{"compound": "RbNa2ScI6", "space_group": "#146", "method": "r2SCAN+rVV10", "absolute value of eQV_zz/h at the scandium nucleus [MHz]": 1.10, "maximum scandium nuclear quadrupole resonance (NQR) frequency [MHz]": 0.236}
{"compound": "V4Al5", "space_group": "#12", "method": "DFT-r2SCAN", "maximum spin moment within an atomic sphere [μ_B]": 1.61}
{"compound": "MgPt4In3", "space_group": "#139", "method": "DFT-r2SCAN", "interband ε2 at 3 eV": 10, "interband ε2 at 5 eV": 7.4}
{"compound": "Ba2CaPt2", "space_group": "#71", "method": "DFT-r2SCAN", "absolute value of eQV_zz/h at the calcium nucleus [MHz]": 6.15, "maximum calcium nuclear quadrupole resonance (NQR) frequency [MHz]": 1.31}
{"compound": "Ti4CrBi2", "space_group": "#140", "method": "DFT-r2SCAN", "principal EFG component Vzz at the Ti site [×10²¹ V/m²]": 1.79, "ηQ(Ti)": 0.29, "absolute value of eQV_zz/h at the titanium nucleus [MHz]": 10.7, "maximum titanium nuclear quadrupole resonance (NQR) frequency [MHz]": 2.27, "principal EFG component Vzz at the Cr site [×10²¹ V/m²]": -2.44, "ηQ(Cr)": 0.00}
{"compound": "YZnGa", "space_group": "#44", "method": "DFT-r2SCAN", "Y 4d PDOS at EF (states/eV/Y atom)": 1.17, "Zn 3d PDOS at EF (states/eV/Zn atom)": 0.019, "Ga 4s PDOS at EF (states/eV/Ga atom)": 0.007, "Ga 4p PDOS at EF (states/eV/Ga atom)": 0.29}
{"compound": "RbNbS3", "space_group": "Cmc21", "method": "r2SCAN+rVV10", "hole eff. mass (a direction) [m₀]": 1.1, "hole effective mass along the b axis [m₀]": 1.3, "effective mass of holes in the c direction [m₀]": 3.9}
{"compound": "TiNi15Ge4", "space_group": "P4/mmm", "method": "DFT-r2SCAN", "unscreened free-electron (Drude) plasma energy [eV]": 1.77, "minimum unscreened plasma energy over polarizations [eV]": 1.41, "position of the lowest plasmon resonance [eV]": 17.79, "−ε1/ε2 at 633 nm": 0.47, "solar-weighted absorptance of an optically thick sample [%]": 34, "luminous transmittance of a 10 nm thick film [%]": 18}
{"compound": "Pt3In", "space_group": "#139", "method": "DFT-r2SCAN", "interband ε2 at 0.5 eV": 57, "interband ε2 at 0.75 eV": 54, "interband ε2 at 1 eV": 58, "interband ε2 at 1.25 eV": 45, "interband ε2 at 1.5 eV": 41, "interband ε2 at 2 eV": 31}
{"compound": "CoRu2B2", "space_group": "#127", "method": "DFT-r2SCAN", "free-carrier plasma frequency [eV]": 2.81, "Fermi velocity vF (rms) [×10⁵ m/s]": 2.34, "ρ·λ [×10⁻¹⁶ Ω m²]": 16.0, "smallest intraband plasma frequency [eV]": 2.56, "maximum plasma energy ħω_p [eV]": 3.24, "best-axis ρλ [×10⁻¹⁶ Ω m²]": 12.4}
{"compound": "KHfON", "space_group": "#29", "method": "DFT-r2SCAN", "atomic volume [Å3/atom]": 19}
{"compound": "Zr6CI12", "space_group": "#148", "method": "r2SCAN+rVV10", "Zr 4d orbital occupancy per atom": 3.0, "Zr 4d-band center vs. VBM (occupied states) [eV]": -3.31, "C 2p orbital occupancy per atom": 3.2, "C 2p-band center vs. VBM (occupied states) [eV]": -4.44, "I 5p orbital occupancy per atom": 5.2, "I 5p-band center vs. VBM (occupied states) [eV]": -3.95}
{"compound": "MoCrCo", "space_group": "#74", "method": "DFT-r2SCAN", "reflectance (λ = 450 nm) [%]": 60, "reflectance (λ = 550 nm) [%]": 62, "reflectance (λ = 633 nm) [%]": 65, "reflectance (λ = 650 nm) [%]": 65}
{"compound": "Pb2Pm2O7", "space_group": "Fd-3m", "method": "DFT-HSE06", "remark": "4f levels left out", "calculated minimum direct band gap [eV]": 2.22, "calculated band gap with SOC [eV]": 2.19, "calculated direct gap Eg,dir with spin-orbit coupling included [eV]": 2.19}
{"compound": "TlAcTeO6", "space_group": "#163", "method": "DFT-r2SCAN", "average atomic basin volume of thallium from Bader analysis [Å³]": 16.0, "average atomic basin volume of actinium from Bader analysis [Å³]": 23.1, "average atomic basin volume of tellurium from Bader analysis [Å³]": 8.5, "average atomic basin volume of oxygen from Bader analysis [Å³]": 15.5}
{"compound": "BaSc(AsO4)2", "space_group": "#12", "method": "DFT-r2SCAN", "average atomic basin volume of barium from Bader analysis [Å³]": 24.7, "average atomic basin volume of scandium from Bader analysis [Å³]": 8.4, "average atomic basin volume of arsenic from Bader analysis [Å³]": 8.0, "average atomic basin volume of oxygen from Bader analysis [Å³]": 17.1}